Computed values

[DD-RSH-CAM] cubic Al8SbAs7 (F-43m), zirconium substituting for aluminum (Zr_Al), ordered alloy, 16e site, 4 As neighbours at a mean 2.48 Å (remark: less sure for a partly filled d or f shell; this method missed its lab check): transition level above valence band (+1/0) = 1.16 eV, transition level below conduction band (+1/0) = 0.62 eV
[HSE06] luzonite Ga3AlAs4 (P-43m), interstitial C, an ordered alloy (remark: a lower state may be missing; a charge may not be stable; this method missed its lab check): transition level above valence band (-1/-2) = 1.64 eV, transition level below conduction band (-1/-2) = 0.03 eV
[HSE06] hexagonal gallium(III) nitride, complex of hydrogen in an interstitial position and sulfur substituting for nitrogen (H_i–S_N), total spin moment of 1 μB in the +1 charge state and 0 μB in the 0 charge state, with a metastable structure in the +1 charge state (remark: one charge is never the lowest (negative U); the pair isn't bound at some charges): transition level above valence band (+1/0) = 1.29 eV, transition level below conduction band (+1/0) = 1.92 eV
[DD-RSH-CAM] orthorhombic MgZnO2 (Pmc21), antimony substituting for magnesium (Sb_Mg), ordered alloy (remark: the host's gap may be too wide): transition level above valence band (+3/+1) = 3.27 eV, transition level below conduction band (+3/+1) = 2.47 eV